At the DSH level, Ga2AlP3 [I-4m2] (+0.75% biaxial strain in the (001) plane) shows a theoretical smallest direct gap of 2.522 eV.

When unstrained PtS (P42/mmc) is measured, the optical gap is 0.8 eV (298 K). At the HISS+SOC level, platinum monosulfide [P4$_2$/m] (-0.75% biaxial strain in the (001) plane) shows a theoretical smallest direct gap of 1.914 eV, an energy relative to the unstrained cell of 1.727 meV/atom and a mean in-plane stress, positive in tension of -2.189 GPa.

According to DD-r2SCANH+SOC, CsLi2F3 [Immm] (on the lattice of RbLi2F3) has a theoretical smallest direct gap of 12.09 eV.

At the hybrid DFT (HSE06) level, Ba$_4$BiTe$_2$Br [I4/mmm] (on the lattice of Sr4BiTe2Br) shows a theoretical smallest direct gap of 0.576 eV.

According to rSCAN, CsRbCaF$_4$ [I4mm] has a theoretical smallest direct gap of 6.897 eV.

At the hybrid DFT (HSE06) level, zinc peroxide [Pa$\bar{3}$] (-4.5% biaxial strain in the (001) plane) shows a theoretical smallest direct gap of 4.495 eV.

According to TASK, TlGeGaF$_6$ [P3] has a theoretical smallest direct gap of 6.288 eV.

According to DD-r2SCANH, aluminum monoxycarbide [I$\bar{4}$2d] has a theoretical smallest direct gap of 3.840 eV.

At the GW (G0W0 from HSE06) level, CsRbLi2Te2 [P4mm] shows a theoretical smallest direct gap of 3.920 eV.

According to HSE06+D3(BJ), Hf2ZrTiS4Se4 [C2/m] has a theoretical smallest direct gap of 0.693 eV.

According to DFT (PBEsol), CdGeTeO$_6$ [P312] has a theoretical smallest direct gap of 2.268 eV.

At the hybrid DFT (HSE06) level, ordered In$_{0.4}$Ga$_{0.2}$Al$_{0.4}$Sb [I$\bar{4}$m2] shows a theoretical smallest direct gap of 0.990 eV.

At the hybrid DFT (HSE06) level, ordered Zn$_{1.5}$Hg$_{0.5}$WO$_4$ [P1] (-1.2% uniaxial strain along [001]) shows a theoretical smallest direct gap of 2.001 eV.

According to DFT (PBEsol), Be$_2$Cd$_3$S$_3$Se$_2$ [R3m] has a theoretical smallest direct gap of 0.694 eV.

At the RS-DDH level, Sc$_3$YAlN$_5$ [I4mm] shows a theoretical smallest direct gap of 0.960 eV.

According to DFT (PBEsol), calcium hexafluorotitanate [Fm$\bar{3}$m] (+2% uniaxial strain along [110], other dimensions held) has a theoretical smallest direct gap of 4.823 eV.